formula & case & theory & remark & result \\
\hline
a-InGaZnO$_4$ terminated by OH at an areal density of 6.9 nm⁻² & band of the bend of OH bonded to Ga and In (the highest in wavenumber of 4 such; one mode per cell) at the reacting site after the step O-H* + O-WF5* → (O)2WF4* + HF (earlier: WF6 binds at O-H and loses F as HF), cell covering 1.2 square nanometres & rev-vdW-DF2 & such values missed their lab check in r2SCAN+rVV10; one small patch, and a learned potential made the glass; the product may have lower forms & wave number (harmonic) 1120 cm^-1 \\
amorphous HfO2 with 6.7 OH per nm² & band of the Hf-O stretch of OH bonded to Hf (mixed with the bend of OH bonded to Hf; 2 modes per cell) at the reacting site before the step O-H* + HfCl4 → O-HfCl3* + HCl, 1.2 nm² cell & PBEsol & such values missed their lab check in r2SCAN+rVV10; one small patch, and a learned potential made the glass & intensity-weighted harmonic frequency ΣI_iω_i/ΣI_i 554 cm^-1 \\